tetragonal BaHAt (space group P4/nmm)
functional: HSEsol
calculated smallest direct gap: 3.407 eV

La2GeI2 (space group P-3m1), sheet, 3 layers
functional: r2SCAN+D3(BJ)
calculated smallest direct gap: 0.605 eV